First-principles data

α-cristobalite SiO2(101) slab bearing 4.9 single silanols (≡Si-OH) per square nanometer of surface, band of the Si-O stretch of O bonded to Ru and Si (one mode per cell) at the reacting site after the step O-H* + Ru(EtCp)(dmpd) → O-Ru(EtCp)* + Hdmpd (dmpd = 2,4-dimethylpentadienyl), 1.6 nm² cell / PBEsol (remark: the product may have lower forms) / mean length of the stretching bonds 1.604 Å
β-Si3N4(0001) (NH2: 6.0 nm⁻², NH: 6.0 nm⁻²), band of the antisymmetric Si-N stretch of NH bonded to two Si (mixed with the rock of NH2 bonded to Si; one mode per cell) at the reacting site after the step N-H* + Hf(NEtMe)4 → N-Hf(NEtMe)3* + HNEtMe, 1.5 nm² cell / rev-vdW-DF2 (remark: the product may have lower forms) / mean length of the stretching bonds 1.716 Å
otherwise hydrogen-covered silicon (110) face, band of the Si-H stretch of SiH2 bonded to two Si (2 modes per cell) at the reacting site after the step Si2H6(g) → Si2H5* + H* (at two bonded surface atoms (bare Si and bare Si)), 1.3 nm² cell / PBEsol (remark: the product may have lower forms) / mean length of the stretching bonds 1.507 Å